first intermediate (IM1) of the aqueous Ga(OH)2(H2O)-AsH2 + HF reaction (Ga–As cleavage, GaAs cluster model), no further explicit waters, etchant at 1 mol/L, a path on which the metal first binds the new group; at this point: with the bond whole and a new group other than water on the metal | ωB97M-V/SMD//B3LYP-D4 | Wiberg index of the scissile Ga–As bond to the leaving group 0.99 | IAO partial charge of the central Ga 1.12 e | IAO atomic charge on the departing As atom -0.11 e | WBI of the newly formed Ga–F bond 0.55
intermediate in the aqueous oxidation of the Ga-As bond of Ga(OH)2(H2O)-AsH2 (a cluster model of GaAs) by H2O2 with H3O⁺, 3 further explicit waters, etchant at 1 mol/L, its parts already together, multistep oxidation; at this point: with the bond whole and a new group other than water on the metal | ωB97M-V/SMD//B3LYP-D4 | Wiberg index of the scissile Ga–As bond to the leaving group 1.02 | IAO partial charge of the central Ga 1.07 e | IAO atomic charge on the departing As atom -0.07 e